[r2SCAN+SOC] Ta5Pd [#12]: density of states within about 0.2 eV of the Fermi level = 0.711 states/eV per atom
[HSE06+D3(BJ)] ZrSnSSe3 [Cm], +0.8% biaxial strain in the (100) plane: energy relative to the unstrained cell = 1.285 meV/atom, mean in-plane stress, positive in tension = 1.054 GPa
[HSE06] CoNiAl2 [Fm-3m]: density of states within about 0.2 eV of the Fermi level = 0.176 states/eV per atom, spin polarisation near the Fermi level = 21.61 %, shear modulus (Hill average) = 101.3 GPa, Young's modulus (Hill average) = 248.4 GPa, elastic constant C11 = 249.1 GPa, elastic constant C12 = 102.8 GPa
[r2SCAN] ordered Zn0.5Cd0.5SnO3 [#146]: lattice constant a = 5.413 Å, lattice constant c = 14.11 Å, density = 7.112 g/cm³, mean distance to the nearest neighbour = 2.062 Å
[HISS] silver gallium sulfide [#166], applied [11-20]–[1-100] shear of +0.75% (remark: doubtful): hole mass (harmonic mean over directions) = 0.546 m_e
[rev-vdW-DF2] In3Ga5Se5S3 [P3m1], +1.5% biaxial strain in the (0001) plane: mean electron effective mass = 0.09 electron masses
[PBEsol] In2Ag2Sn3 [#139] (remark: without LO-TO splitting): highest zone-center phonon frequency = 114 cm⁻¹
[PBEsol] Pt7Ni5 [#25], (010) biaxial strain, ε = +2%: density of states within about 0.4 eV of the Fermi level = 1.458 states/eV per atom, spin polarisation near the Fermi level = -41.51 %, largest spin moment on one atom = 0.810 μB, energy relative to the unstrained cell = 12.42 meV/atom, mean in-plane stress, positive in tension = 7.596 GPa